First-principles data

r²SCAN gives triclinic TaHf2LuO8 (space group P1, no. 1) a formation enthalpy of -3.62 eV per atom.

GGA-PBE predicts that tetragonal U2LaSe4 (space group I-42d, no. 122) has a formation enthalpy of -1.38 eV per atom.

r2SCAN+U+rVV10 predicts that tetragonal FeF4 (iron tetrafluoride) (space group P42/mnm, no. 136) has a formation enthalpy of -2.04 eV per atom.

GGA-PBE gives orthorhombic Be4Si2O7F2 (space group Imm2, no. 44) a formation enthalpy of -2.84 eV per atom.